Task: estimate the DFT-PBEsol result for a neutral Se monovacancy (VSe) in Ga₂Na₂O₂SSe (Pm) (supercell size: 32 atoms, reference: pure elements).
Answer: formation energy 2.4 eV

Q: What does DFT-HSE06 give for a neutral P monovacancy (VP) in UPTe (I4/mmm) (supercell size: 30 atoms, reference: pure elements) (remark: doubtful: it includes the strain energy of another functional's geometry)?
A: The formation energy is -1.5 eV.

Q: What does DFT-HSE06 give for a neutral W monovacancy (VW) (site 1 of 2) in Ir₃Ru₃W₂ (Pm) (supercell size: 32 atoms, reference: pure elements) (remark: doubtful: it includes the strain energy of another functional's geometry)?
A: The formation energy is 5.5 eV.

Task: estimate the DFT (LDA) result for a neutral Y monovacancy (VY) (site 1 of 3) in Al₄InY₅ (P4/mmm) (supercell size: 40 atoms, reference: pure elements) (remark: doubtful: it includes the strain energy of another functional's geometry).
Answer: formation energy 2.4 eV

Task: estimate the DFT-HSE06 result for a neutral Mn monovacancy (VMn) (next to 2 Al, 6 Ga and 4 Mn) in AlGa₂Mn₃ (Cmmm) (supercell size: 36 atoms, reference: pure elements) (remark: doubtful: it includes the strain energy of another functional's geometry).
Answer: formation energy 0.1 eV

Q: What does DFT-PBEsol give for neutral antisite Pt on the Zn sublattice (PtZn) (site 3 of 3) in Zn₃Pt (C2/m) (supercell of 32 atoms, under platinum-rich conditions)?
A: The formation energy is -1.0 eV.

Q: What does vdW-DF3-opt1 give for a neutral In-on-Al antisite (site 2 of 2) in InGaAlP3 (Pm) (24-atom cell, from the pure elements) (remark: doubtful: it includes the strain energy of another functional's geometry)?
A: The formation energy is 1.0 eV.

Task: estimate the r2SCAN+rVV10 result for a neutral In vacancy in Y3AgIn3Ge2 (P31m) (27-atom cell, from the pure elements).
Answer: formation energy 0.9 eV

Task: estimate the DFT-r2SCAN result for a neutral Ti monovacancy (VTi) (site 2 of 2) in Ti₃NbO₈ (C2/m) (supercell size: 36 atoms, reference: pure elements).
Answer: formation energy 7.5 eV

Task: estimate the r2SCAN+SOC result for a neutral Ag monovacancy (VAg) in Cu₉Ag (Cmmm) (supercell of 50 atoms, under copper-rich conditions) (remark: doubtful: it includes the strain energy of another functional's geometry).
Answer: formation energy 1.4 eV

Task: estimate the SevenNet-0 (machine-learned potential) result for a neutral S self-interstitial (Sᵢ) in Cd₅S₃Se₂ (C2) (supercell size: 30 atoms, reference: pure elements).
Answer: formation energy 1.2 eV

Task: estimate the PET-MAD-S 1.6 (machine-learned potential) result for a neutral Ag monovacancy (VAg) in silver astatide (AgAt) (F4̄3m) (supercell of 32 atoms, under astatine-rich conditions).
Answer: formation energy -0.7 eV

Task: estimate the DFT-HSE06 result for a neutral Sc vacancy (site 1 of 3) in Y3Sc5N8 (C2/m) (32-atom cell, from the pure elements) (remark: doubtful: it includes the strain energy of another functional's geometry).
Answer: formation energy 11.0 eV

Task: estimate the optB88-vdW result for a neutral Ge monovacancy (VGe) (site 1 of 2) in Zr₂Ge (P31m) (supercell of 27 atoms, under germanium-rich conditions) (remark: doubtful: it includes the strain energy of another functional's geometry).
Answer: formation energy 2.9 eV

Task: estimate the OFR2 result for a neutral Pt monovacancy (VPt) in Pt₂Ru₃W₃ (Pmmm) (supercell size: 32 atoms, reference: pure elements) (remark: doubtful: it includes the strain energy of another functional's geometry).
Answer: formation energy 3.9 eV

Task: estimate the r2SCAN+D3(BJ)-ATM result for a neutral Pt vacancy (next to 6 Al, 2 Pt, 2 Ta and 2 Ti) in TiTaPt2Al4 (Pmm2) (32-atom cell, from the pure elements) (remark: doubtful: it includes the strain energy of another functional's geometry).
Answer: formation energy 3.1 eV

Task: estimate the HSE06+D3(BJ) result for a neutral S vacancy (site 1 of 3) in Zr2TiS6 (P-3m1) (36-atom cell, from the pure elements) (remark: doubtful: it includes the strain energy of another functional's geometry).
Answer: formation energy 2.5 eV

Task: estimate the DFT (LDA) result for neutral antisite Ni on the Si sublattice (NiSi) in Ni₅ZrSi (P4/mmm) (supercell size: 28 atoms, reference: pure elements) (remark: doubtful: it includes the strain energy of another functional's geometry).
Answer: formation energy 2.5 eV

Q: What does PET-OMat-S (machine-learned potential) give for a neutral In vacancy (4-fold site) in Ni3In7 (Im-3m) (40-atom cell, Ni-rich)?
A: The formation energy is 1.3 eV.

Task: estimate the optB88-vdW result for a neutral O interstitial in RhBi2 (P-1) (24-atom cell, Bi-rich) (remark: doubtful: it includes the strain energy of another functional's geometry).
Answer: formation energy -0.9 eV

Task: estimate the DFT-HSE06 result for a neutral Ba vacancy (site 2 of 2) in Ba6PdAu2Ag (R3) (30-atom cell, from the pure elements) (remark: doubtful: it includes the strain energy of another functional's geometry).
Answer: formation energy 1.4 eV

Q: What does SevenNet-l3i5 (machine-learned potential) give for neutral B at an interstitial site (Bᵢ) in AgBa₆N (R3̄) (supercell size: 32 atoms, reference: pure elements)?
A: The formation energy is -0.1 eV.

Q: What does PBEsol+D3(BJ) give for a neutral Ga-on-Al antisite (next to 1 As and 3 P) in GaAl3P3As (Amm2) (32-atom cell, from the pure elements) (remark: doubtful: it includes the strain energy of another functional's geometry)?
A: The formation energy is 0.3 eV.

Q: What does PET-OMat-S (machine-learned potential) give for a neutral Ca monovacancy (VCa) (next to 5 Ag, 6 Ca and 3 Rh) in Ag₃RhCa₄ (R3̄m) (supercell size: 32 atoms, reference: pure elements)?
A: The formation energy is 1.5 eV.